1. diamond cubic Si, (Sn(Si) + F(i)) complex, spin-polarized, total moment 1 μB at charge state 0 and 0 μB at charge state -1, not the lowest-energy structure but a metastable one at charge state 0: r2SCAN + one-dimensional multiphonon theory with HSE06 coupling (remark: one charge is never the lowest (negative U); from an extrapolated curve; near or past the s-wave limit, so it only shows fast capture; such values missed their lab check badly, and real capture can be far faster) direct MPE hole capture cross section at room temperature (initial charge -1) 4.1e-13 cm²
2. bixbyite In2O3 (space group Ia-3), interstitial H next to interstitial O, net spin 1 μB at charge +2 and 0 μB at charge +1, in a metastable form at charge +1: HISS + one-dimensional multiphonon theory with HSE06 coupling (remark: the pair isn't bound at some charges; the host also self-traps holes; the repulsion is overstated; such values missed their lab check badly, and real capture can be far faster) direct MPE hole capture cross section at room temperature (initial charge +1) 1.5e-20 cm²
3. wurtzite AlN (space group P63mc), Ca on Al's site next to interstitial H, net spin 1 μB at charge -1 and 0 μB at charge -2: r2SCAN + one-dimensional multiphonon theory with HSE06 coupling (remark: one charge is never the lowest (negative U); the pair isn't bound at some charges; from an extrapolated curve; other routes probably dominate; depends on where the coupling is taken; such values missed their lab check badly, and real capture can be far faster) direct MPE hole capture cross section at room temperature (initial charge -2) 9.1e-19 cm²
4. HfZrO4 (space group Pc), interstitial N, net spin 1 μB at charge -2 and 0 μB at charge -3: r2SCAN + one-dimensional multiphonon theory with HSE06 coupling (remark: one charge is never the lowest (negative U); the same atoms are lower as another defect; the host also self-traps holes; other routes probably dominate; such values missed their lab check badly, and real capture can be far faster) direct MPE hole capture cross section at room temperature (initial charge -3) 2.5e-17 cm²